Calculated properties

With DD-PBE0 on HSE06 geometries, we obtain for interstitial H next to interstitial H in h-BN (P63/mmc) (at the measured lattice, charge +1, spin 1/2, about Cs symmetry, nucleus: B with 1 H at 1.34 Å and 3 N at 1.46 to 1.56 Å, 1.34 Å from the atom with the most spin) (remark: this charge is never the stable one) an isotropic hyperfine parameter a for ¹¹B of -11.1 MHz, a ¹¹B anisotropic hyperfine constant b (A∥ = a + 2b) of 11.9 MHz, a C_Q(¹¹B) of -1.51 MHz and a spin density integrated over the atom's Voronoi cell of 0.048 electrons.